DFT results

baddeleyite-type HfO₂, substitutional tellurium on the oxygen site, +2 charge state, on the oxygen site with 3 hafnium neighbors between 2.04 and 2.14 Å | DFT (r2SCAN) | Bader charge of O (mean over 2 atoms 3.4 Å from the defect's centre) -1.31 e | Bader charge of O (one atom 3.5 Å from the defect's centre) -1.30 e | Bader charge of O (one atom 3.7 Å from the defect's centre) -1.35 e | Bader charge of O (mean over 2 atoms 4.3 Å from the defect's centre) -1.32 e
alpha-quartz SiO₂, copper–germanium complex (Cuᵢ–Ge_Si), charge state +1 | DFT (r2SCAN) | Bader charge of O (one atom 3.2 Å from the defect's centre) -1.58 e | Bader charge of O (one atom 3.3 Å from the defect's centre) -1.63 e | Bader charge of O (one atom 3.4 Å from the defect's centre) -1.63 e | Bader charge of Si (one atom 3.4 Å from the defect's centre) 3.25 e | Bader charge of O (one atom 3.6 Å from the defect's centre) -1.63 e | Bader charge of Si (one atom 3.9 Å from the defect's centre) 3.26 e
(0001)-oriented wurtzite-phase ZnO, surface-hydroxylated to 5.6 bridging OH groups/nm², surface O atom (bonded to H and Zn, and to Zn of the adsorbate; donating an H bond to O; 0.6 Å above the adsorbate-free surface's top heavy atom; one of 2 alike) beside reacted ZnEt2 (split into C2H5Zn (on O) and C2H5 (on Zn)), adsorbate coverage of 0.92 per nm² | r²SCAN on r²SCAN+rVV10 geometries (remark: the slab has an unscreened polarization field; other products may be lower) | Bader charge of O (ground state) -1.31 e | Bader charge of O (with the core hole, counting its charge) -0.83 e | range of the initial-state O 1s shifts over the like atoms (highest less lowest) 0.12 eV
monoclinic ZrO₂, vacancy–silicon complex (V_O–Si_Zr), charge 0, on the O site with 3 Zr at 2.05 to 2.16 Å, atom: O with 1 Si at 1.69 Å and 2 Zr at 2.14 to 2.22 Å, 1.7 Å from the defect | DFT (r2SCAN) | Bader charge of O (ground state) -1.49 e | change in the Bader charge of O (from the perfect crystal) -0.19 e